ScZr6N8 (Fm-3m)
functional: DFT (r2SCAN)
shear modulus: 170 GPa
Young's modulus: 412 GPa

Fe-Pt compound Fe13Pt3 (Amm2, no. 38)
functional: DFT (r2SCAN)
shear modulus: 64 GPa
Young's modulus: 173 GPa

ScAg2 (I4/mmm)
functional: r²SCAN+rVV10
shear modulus: 42 GPa
Young's modulus: 111 GPa

ZrInSn (Cmcm)
functional: DFT (r2SCAN)
shear modulus: 53 GPa
Young's modulus: 132 GPa